{"formula": "TaCrFe4", "sg": "P-3m1", "case": "fixed TaMoFe4 cell", "xc": "GGA-PBEsol", "remark": "doubtful", "calculated VBM–CBM gap [eV]": 0.00}
{"formula": "NaCuMnSe2", "sg": "Cm", "xc": "HSE", "calculated VBM–CBM gap [eV]": 1.77}
{"formula": "MgAg2GeTe4", "sg": "Fmm2", "xc": "HSE", "calculated VBM–CBM gap [eV]": 0.84}
{"formula": "LaAgIn5", "sg": "P4/mmm", "xc": "HSE", "calculated VBM–CBM gap [eV]": 0.00}
{"formula": "C12H4F4Cl2Se2", "sg": "P-1", "xc": "r²SCAN+D3(BJ)-ATM", "calculated VBM–CBM gap [eV]": 1.86}
{"formula": "Zn4Sn3SiP8", "sg": "C2", "case": "-1.2% biaxial strain in the (001) plane", "xc": "GGA-PBEsol", "calculated VBM–CBM gap [eV]": 1.04}
{"formula": "LiH3NI", "sg": "P21", "xc": "r²SCAN+D3(BJ)", "calculated VBM–CBM gap [eV]": 4.81}
{"formula": "Nb6WPd", "sg": "I4/mmm", "xc": "HSE", "calculated VBM–CBM gap [eV]": 0.00}
{"formula": "Pd3Pt3NiSn", "sg": "Amm2", "xc": "r²SCAN", "calculated VBM–CBM gap [eV]": 0.00}
{"formula": "Sr2RuFeO6", "sg": "C2/m", "xc": "PBEsol+DMFT", "calculated VBM–CBM gap [eV]": 0.74}
{"formula": "Ca2MgAuN", "sg": "P4/mmm", "case": "fixed Ca2MgZnN cell", "xc": "SOGGA", "calculated VBM–CBM gap [eV]": 0.00}
{"formula": "SrLi4Ge3", "sg": "P4/mmm", "case": "fixed SrMg4Ge3 cell", "xc": "DFT-LDA", "calculated VBM–CBM gap [eV]": 0.00}
{"formula": "PbGe2Si5", "sg": "Pmm2", "case": "8 GPa", "xc": "HSE", "calculated VBM–CBM gap [eV]": 0.23}
{"formula": "NiTa2Cl12", "sg": "P-1", "xc": "GW (G0W0 from r²SCAN)", "calculated VBM–CBM gap [eV]": 4.14}
{"formula": "Ti9Hg3CN2", "sg": "P-3m1", "xc": "HSE", "calculated VBM–CBM gap [eV]": 0.00}
{"formula": "Ti9O17", "sg": "P-1", "case": "+2% biaxial strain in the (010) plane", "xc": "r²SCAN", "calculated VBM–CBM gap [eV]": 0.00}
{"formula": "Ni3AgCuGa3", "sg": "Pmm2", "xc": "TM", "remark": "doubtful: the cell isn't fully relaxed", "calculated VBM–CBM gap [eV]": 0.00}
{"formula": "TiPd2", "sg": "I4/mmm", "xc": "MS2", "calculated VBM–CBM gap [eV]": 0.00}
{"formula": "TiPt2Al5", "sg": "I4/mmm", "case": "under uniaxial strain of +1.2% in the [100] direction", "xc": "MN12-L", "calculated VBM–CBM gap [eV]": 0.00}
{"formula": "CeCuHf2N4", "sg": "Cmcm", "xc": "r²SCAN", "calculated VBM–CBM gap [eV]": 0.00}
{"formula": "8H-SiC", "case": "ε_biax = -1.6% in the (11-20) plane", "xc": "HSE", "calculated VBM–CBM gap [eV]": 2.49, "measured": "unstrained SiC (8H, P63mc): band gap 2.86 eV (indirect, exciton gap)"}
{"formula": "Ti2Cu2WRu3", "sg": "P4mm", "case": "fixed Ta2Ti2WRu3 cell", "xc": "r²SCAN", "calculated VBM–CBM gap [eV]": 0.00}
{"formula": "CoNi5", "sg": "P4/mmm", "case": "ε_biax = +0.5% in the (001) plane", "xc": "HSE03", "calculated VBM–CBM gap [eV]": 0.00}
{"formula": "Sc3InO", "sg": "Pm-3m", "case": "under uniaxial strain of +1.5% in the [111] direction", "xc": "GGA-PBEsol", "calculated VBM–CBM gap [eV]": 0.00}